First-principles data

crystal, space group, theory, remark, top optical phonon [cm⁻¹]
rhombohedral ZnHfF₆, "R-3, #148", r2SCAN+D3(BJ), without LO-TO splitting, 645
monoclinic PdGeSe₄, "P2/m, #10", HSE06+D3(BJ), without LO-TO splitting, 280